{"formula": "Cu3Au-type InNi₃", "case": "shear strain of +3% between the [001] and [110] directions", "xc": "r2SCAN meta-GGA", "magnetic moment [μB/atom]": 0.23}